DFT results

When Hf2ZrSi3N8 (P1) is calculated with PBEsol, the volumetric mass density is 6.630 g/cc, the mean nearest-neighbour (NN) spacing is 1.805 angstrom, the lattice constant a is 5.723 angstrom, the lattice parameter b is 5.726 angstrom, the c-axis lattice parameter is 5.751 angstrom and the avg. distance from Zr to its 4 NNs is 2.098 angstrom.
When the (0001) facet of hcp Ni (P63/mmc) (8.0 Å film) is calculated with vdW-DF-C09 (remark: doubtful: it includes the strain energy of another functional's geometry), the E_surf is 2.75 J m⁻². Measurements on Ni (Fm-3m) find a mean surface energy of 2.28 J/m² (crystal-vapor).
When ScInSe3 (P3m1) is calculated with PBE+D3(BJ), the hole effective mass (harmonic mean over directions) is 0.401 m_e, the GH is 16.92 GPa, the E_Hill is 44.04 GPa, the elastic constant C11 is 78.32 GPa and the elastic constant C12 is 28.64 GPa.
We ran optB88-vdW on the neutral Pt vacancy (V_Pt) (site 2 of 3) in Pt3S2Se4 (P3m1) (36-atom cell) and found that its average DOS within approximately ±0.4 eV of the Fermi level is 0.324 states/eV per atom.